Calculated properties

| Compound | Symmetry | Functional | Result |
|---|---|---|---|
| RhSr₃O₆ | R3̄ | r²SCAN | shear modulus 33.3 GPa; Young's modulus 89.6 GPa; Poisson ratio 0.35; density 4.85 g/cm³; hydrostatic bulk modulus 97.0 GPa; universal anisotropy index 0.40 |
| Mo₂OF₈ | C2/m | HSE06 | theoretical band gap 1.65 eV |
| TiFe6P4 | P-6m2 | r²SCAN | largest spin moment within a sphere 2.12 μB |
| Mo₆TlSe₈ | R3̄ | r²SCAN | states at Fermi level with spin-orbit coupling 0.59 per eV per atom |